{"compound": "rhombohedral ScF₃", "space_group": "R3̄c, #167", "system": "hole transport", "method": "HSE06 + SOC", "remark": "The holes are so heavy that they may hop rather than move in bands, which the calculation assumes", "Seebeck coefficient (1e+18 cm⁻³ doping, 300 K) [uV/K]": 834, "Seebeck coefficient (1e+19 cm⁻³ doping, 300 K) [uV/K]": 636, "Seebeck coefficient (1e+20 cm⁻³ doping, 300 K) [uV/K]": 438, "Seebeck coefficient (1e+21 cm⁻³ doping, 300 K) [uV/K]": 240}
{"compound": "monoclinic SrTi₂O₅", "space_group": "C2, #5", "system": "hole transport", "method": "r2SCAN + SOC", "Seebeck coefficient (1e+18 cm⁻³ doping, 300 K) [uV/K]": 689, "Seebeck coefficient (1e+19 cm⁻³ doping, 300 K) [uV/K]": 491, "Seebeck coefficient (1e+20 cm⁻³ doping, 300 K) [uV/K]": 292, "Seebeck coefficient (1e+21 cm⁻³ doping, 300 K) [uV/K]": 90}
{"compound": "beta-WP₂", "system": "hole transport", "method": "HSE06 + SOC", "Seebeck coefficient (1e+18 cm⁻³ doping, 300 K) [uV/K]": 3, "Seebeck coefficient (1e+19 cm⁻³ doping, 300 K) [uV/K]": 3, "Seebeck coefficient (1e+20 cm⁻³ doping, 300 K) [uV/K]": 3, "Seebeck coefficient (1e+21 cm⁻³ doping, 300 K) [uV/K]": 2}
{"compound": "Nowotny–Juza LiZnN", "system": "electrons in the conduction band", "method": "HSE06 + SOC", "Seebeck coefficient (1e+18 cm⁻³ doping, 300 K) [uV/K]": -281, "Seebeck coefficient (1e+19 cm⁻³ doping, 300 K) [uV/K]": -112, "Seebeck coefficient (1e+20 cm⁻³ doping, 300 K) [uV/K]": -30}
{"compound": "tetragonal Ba₂Bi₂O₅", "space_group": "P4/mmm, #123", "system": "hole transport", "method": "r2SCAN + SOC", "remark": "The undoped crystal's own electrons and holes change the coefficient by 10 μV/K or more up to 10²⁰ per cm³ at 300 K, up to 10²⁰ at 600 K and up to 10²⁰ at 900 K, and the second set's often at heavier doping and lower temperature too. Those values, of which some even have their sign reversed, hang on the overlap, and on giving electrons and holes the same relaxation time. r2SCAN can close a real gap. HSE06 gives these bands no gap", "Seebeck coefficient (1e+18 cm⁻³ doping, 300 K) [uV/K]": -14, "Seebeck coefficient (1e+19 cm⁻³ doping, 300 K) [uV/K]": -13, "Seebeck coefficient (1e+20 cm⁻³ doping, 300 K) [uV/K]": -12, "Seebeck coefficient (1e+21 cm⁻³ doping, 300 K) [uV/K]": 11}
{"compound": "tetragonal ordered Mg₀.₂Cd₀.₈Se", "space_group": "I4̄, #82", "system": "electrons in the conduction band", "method": "r2SCAN + SOC", "Seebeck coefficient (1e+18 cm⁻³ doping, 300 K) [uV/K]": -239, "Seebeck coefficient (1e+19 cm⁻³ doping, 300 K) [uV/K]": -85, "Seebeck coefficient (1e+20 cm⁻³ doping, 300 K) [uV/K]": -24}
{"compound": "LaIr4B4", "space_group": "P42/n", "system": "holes", "method": "r2SCAN + SOC", "remark": "The undoped crystal's own electrons and holes change the coefficient by 10 μV/K or more up to 10²¹ per cm³ at 300 K, up to 10²¹ at 600 K and up to 10²¹ at 900 K, and the second set's often at heavier doping and lower temperature too. Those values, of which some even have their sign reversed, hang on the overlap, and on giving electrons and holes the same relaxation time. r2SCAN can close a real gap. HSE06 gives these bands no gap", "Seebeck coefficient (1e+18 cm⁻³ doping, 300 K) [uV/K]": 4, "Seebeck coefficient (1e+19 cm⁻³ doping, 300 K) [uV/K]": 4, "Seebeck coefficient (1e+20 cm⁻³ doping, 300 K) [uV/K]": 4, "Seebeck coefficient (1e+21 cm⁻³ doping, 300 K) [uV/K]": -2}
{"compound": "A-type Dy₂O₃", "system": "electrons in the conduction band", "method": "DFT-HSE06", "Seebeck coefficient (1e+18 cm⁻³ doping, 300 K) [uV/K]": -517, "Seebeck coefficient (1e+19 cm⁻³ doping, 300 K) [uV/K]": -321, "Seebeck coefficient (1e+20 cm⁻³ doping, 300 K) [uV/K]": -142, "Seebeck coefficient (1e+21 cm⁻³ doping, 300 K) [uV/K]": -65}
{"compound": "orthorhombic TiGeO₄", "space_group": "Cmmm, #65", "system": "hole transport", "method": "r2SCAN + SOC", "Seebeck coefficient (1e+18 cm⁻³ doping, 300 K) [uV/K]": 563, "Seebeck coefficient (1e+19 cm⁻³ doping, 300 K) [uV/K]": 366, "Seebeck coefficient (1e+20 cm⁻³ doping, 300 K) [uV/K]": 179, "Seebeck coefficient (1e+21 cm⁻³ doping, 300 K) [uV/K]": 53}
{"compound": "trigonal SrIr₂P₂", "space_group": "P3₂21, #154", "system": "electrons in the conduction band", "method": "HSE06 + SOC", "Seebeck coefficient (1e+18 cm⁻³ doping, 300 K) [uV/K]": -587, "Seebeck coefficient (1e+19 cm⁻³ doping, 300 K) [uV/K]": -390, "Seebeck coefficient (1e+20 cm⁻³ doping, 300 K) [uV/K]": -201, "Seebeck coefficient (1e+21 cm⁻³ doping, 300 K) [uV/K]": -73}
{"compound": "GaAlP2", "space_group": "I-42d", "system": "holes", "method": "HSE06 + SOC", "Seebeck coefficient (1e+18 cm⁻³ doping, 300 K) [uV/K]": 544, "Seebeck coefficient (1e+19 cm⁻³ doping, 300 K) [uV/K]": 349, "Seebeck coefficient (1e+20 cm⁻³ doping, 300 K) [uV/K]": 175, "Seebeck coefficient (1e+21 cm⁻³ doping, 300 K) [uV/K]": 50}
{"compound": "K3V5O14", "space_group": "P31m", "system": "electrons", "method": "HSE06 + SOC", "Seebeck coefficient (1e+18 cm⁻³ doping, 300 K) [uV/K]": -680, "Seebeck coefficient (1e+19 cm⁻³ doping, 300 K) [uV/K]": -482, "Seebeck coefficient (1e+20 cm⁻³ doping, 300 K) [uV/K]": -287, "Seebeck coefficient (1e+21 cm⁻³ doping, 300 K) [uV/K]": -108}
{"compound": "CsBaPS4", "space_group": "Pnma", "system": "electrons", "method": "r2SCAN + SOC", "Seebeck coefficient (1e+18 cm⁻³ doping, 300 K) [uV/K]": -443, "Seebeck coefficient (1e+19 cm⁻³ doping, 300 K) [uV/K]": -250, "Seebeck coefficient (1e+20 cm⁻³ doping, 300 K) [uV/K]": -94, "Seebeck coefficient (1e+21 cm⁻³ doping, 300 K) [uV/K]": -22}
{"compound": "NaSmSe2", "space_group": "R-3m", "system": "electrons", "method": "r2SCAN + SOC", "Seebeck coefficient (1e+18 cm⁻³ doping, 300 K) [uV/K]": -522, "Seebeck coefficient (1e+19 cm⁻³ doping, 300 K) [uV/K]": -326, "Seebeck coefficient (1e+20 cm⁻³ doping, 300 K) [uV/K]": -146, "Seebeck coefficient (1e+21 cm⁻³ doping, 300 K) [uV/K]": -40}
{"compound": "monoclinic ordered GeSe₁.₅S₀.₅", "space_group": "Cm, #8", "system": "hole transport", "method": "r2SCAN + SOC", "Seebeck coefficient (1e+18 cm⁻³ doping, 300 K) [uV/K]": 640, "Seebeck coefficient (1e+19 cm⁻³ doping, 300 K) [uV/K]": 443, "Seebeck coefficient (1e+20 cm⁻³ doping, 300 K) [uV/K]": 253, "Seebeck coefficient (1e+21 cm⁻³ doping, 300 K) [uV/K]": 100}
{"compound": "tetragonal In₂ZrBr₆", "space_group": "P4/mnc, #128", "system": "electrons in the conduction band", "method": "r2SCAN + SOC", "Seebeck coefficient (1e+18 cm⁻³ doping, 300 K) [uV/K]": -592, "Seebeck coefficient (1e+19 cm⁻³ doping, 300 K) [uV/K]": -396, "Seebeck coefficient (1e+20 cm⁻³ doping, 300 K) [uV/K]": -214, "Seebeck coefficient (1e+21 cm⁻³ doping, 300 K) [uV/K]": -76}